Calculated properties

With DFT-r2SCAN, we obtain for an O atom (bonded to 2 In and 2 Zn; 2.97 Å from the defect) at interstitial H (charge -1; as a hydroxyl; nearest metals In at 2.5 Å, In at 2.6 Å, Zn at 2.6 Å, Zn at 2.7 Å and Zn at 2.7 Å) in amorphous InGaZnO_x (In/Ga/Zn molar ratio 3/1/2) (remark: not checked against measurements; a learned potential made the glass; metals trap two of the electrons, and in HSE06 such forms are almost never as stable as charge +1; includes a lasting rearrangement of the glass; without the cell's charged background, about 0.2 eV higher per unit of positive charge; with the core hole its sign may differ) an initial-state O 1s binding-energy shift (relative to its element's mean in the defect-free film) of -0.29 eV and an initial-state O 1s binding-energy shift (relative to the same atom without the defect) of -0.20 eV. With DFT-r2SCAN, we obtain for a B–Mg defect pair (B_Al–Mg_Al) in wurtzite aluminum nitride (charge state +1, Cs symmetry) a bond length B-N (the shortest at the defect) of 1.476 Å and a net spin moment of 2 μB. With DFT-r2SCAN, we obtain for a Zn atom (bonded to 4 O; 3.96 Å from the defect) at an O vacancy holding one H (charge +1; as H on metal; the missing O was bonded to 1 In and 2 Zn; nearest metals Zn at 1.8 Å, Zn at 1.9 Å, In at 2.4 Å, In at 3.4 Å and Zn at 3.5 Å) in amorphous In-Zn mixed oxide with a molar In-to-Zn ratio of 1:1 (remark: not checked against measurements; a learned potential made the glass; without the cell's charged background, about 0.2 eV higher per unit of positive charge; with the core hole its sign may differ) an initial-state Zn 1s binding-energy shift (relative to its element's mean in the defect-free film) of -0.36 eV and an initial-state Zn 1s binding-energy shift (relative to the same atom without the defect) of 0.09 eV. With harmonic transition-state theory on rev-vdW-DF2, we obtain for the reaction Cu(iPr-amd)* → Cu* + iPr-amd* on Al/Cu-terminated η2-CuAl(001) (axes b < c < a) (iPr-amd: N,N'-diisopropylacetamidinate) (remark: this method missed its lab check on barriers) a log10 of the forward rate constant in s⁻¹ (200 °C) of 3.8, a log10 of the forward rate constant in s⁻¹ (300 °C) of 5.3, a log10 of the forward rate constant in s⁻¹ (400 °C) of 6.4, a log10 of the backward rate constant in s⁻¹ (300 °C, per site at unit coverages) of 3.4 and a log10 of the reaction probability per collision from the gas (300 °C) of 0.0. Calculations on a C atom occupying a Zn lattice site in MgZn₃Se₄ in P-43m (chemically ordered alloy) with DD-RSH-CAM yield a distance from the C atom to its nearest neighbour, Se (charge -1) of 1.96 Å, a displacement of the C atom from the lattice site (charge -1) of 1.57 Å, a distance from the C atom to its nearest neighbour, Se (charge -3) of 1.88 Å and a displacement of the C atom from the lattice site (charge -3) of 2.39 Å. With r²SCAN with semicore states, we obtain for a Ga atom (bonded to 4 O at 1.81 to 1.85 Å) in amorphous InGaZnO_x (In/Ga/Zn molar ratio 2/1/3) (quenched sample no. 4, free of defects) (remark: such values missed their lab check; a learned potential made the glass) a quadrupole coupling C_Q of ⁷¹Ga of 15.3 MHz. With PBE0-D3(BJ)/SMD//B3LYP-D4, we obtain for the aqueous cleavage of the Zr-O bond of Zr(OH)3-OZr(OH)3 (a cluster model of ZrO2) by HF (4 further explicit waters, etchant at 1 mol/L, a path on which the metal first binds the new group) (remark: this method missed its lab check; the metal has fewer neighbors than in many solids, so may react far more easily than its film; the metal may hold too few waters; ωB97M-V's barriers on metals are below measured ones; forms with a further bridge, which can be much lower, were left out) a Gibbs energy barrier at 25 °C (largest rise from the reactants or any minimum reached first) of 47.1 kJ/mol and a log10 of the Eyring rate per bond in s⁻¹ (25 °C, 1 mol/L of etchant) of 4.5. Calculations on a free-standing [110] NW (diameter 0.8 nm) of OsAl in Pm-3m (16-atom Al₈Os₈ repeat unit) with PBEsol on rescaled r²SCAN geometries (remark: partly reconstructed from the ideal cut; functionals differ widely on its moments; its moments gain little, and may vanish with more k-points) yield a density of states at the Fermi level of 0.719 states/(eV atom).